First-principles data

Task: estimate the r2SCAN shifted to the HSE06 gap result for Cs2TlF5 (C2/m).
Answer: long-wavelength refractive index 1.57, electronic part of the relative permittivity (ε_el) 2.45, 589 nm refractive index 1.58, static electronic birefringence 0.019, double refraction for 589 nm light 0.021 and reciprocal dispersive power 50

Task: estimate the r2SCAN shifted to the HSE06 gap result for OsGd3O7 (Amm2, No. 38).
Answer: long-wavelength refractive index 2.24, electronic part of the relative permittivity (ε_el) 5.03, 589 nm refractive index 2.38, static electronic birefringence 0.120, double refraction for 589 nm light 0.246 and threshold energy for direct absorption of 1 per micrometer 2.63 eV

Task: estimate the r2SCAN shifted to the HSE06 gap with spin–orbit coupling result for RbSrBiBr6 (P-31c).
Answer: long-wavelength refractive index 1.90, electronic part of the relative permittivity (ε_el) 3.62, 589 nm refractive index 2.00, static electronic birefringence 0.011, double refraction for 589 nm light 0.013 and reciprocal dispersive power 11

Task: estimate the r2SCAN+rVV10 shifted to the HSE06 gap result for Al2MnTe4 (I-4, No. 82).
Answer: long-wavelength refractive index 2.61, electronic part of the relative permittivity (ε_el) 6.81, 589 nm refractive index 2.83, static electronic birefringence 0.007, double refraction for 589 nm light 0.008 and threshold energy for direct absorption of 1 per micrometer 2.74 eV

Q: What does r2SCAN shifted to the HSE06 gap give for PtAgF4 (I4/mcm, No. 140)?
A: The long-wavelength refractive index is 2.34, the electronic part of the relative permittivity (ε_el) is 5.50, the 589 nm refractive index is 2.59, the static electronic birefringence is 0.280, the double refraction for 589 nm light is 0.283 and the threshold energy for direct absorption of 1 per micrometer is 1.52 eV.

Task: estimate the r2SCAN+rVV10 shifted to the HSE06 gap result for Tl2MnHf2Se6 (C2/m).
Answer: long-wavelength refractive index 2.99, electronic part of the relative permittivity (ε_el) 8.93, 589 nm refractive index 3.71, static electronic birefringence 0.061, double refraction for 589 nm light 0.259 and threshold energy for direct absorption of 1 per micrometer 1.84 eV

Q: What does r2SCAN+rVV10 shifted to the HSE06 gap give for C12H10Na2O6P2 (C2/c)?
A: The long-wavelength refractive index is 1.79, the electronic part of the relative permittivity (ε_el) is 3.22, the 589 nm refractive index is 1.86, the static electronic birefringence is 0.370, the double refraction for 589 nm light is 0.466 and the reciprocal dispersive power is 15.

Q: What does r2SCAN+U+rVV10 shifted to the HSE06 gap give for CuMn5Br12 (C2/m)?
A: The long-wavelength refractive index is 2.03, the electronic part of the relative permittivity (ε_el) is 4.14, the 589 nm refractive index is 2.08, the static electronic birefringence is 0.144, the double refraction for 589 nm light is 0.332 and the threshold energy for direct absorption of 1 per micrometer is 1.66 eV.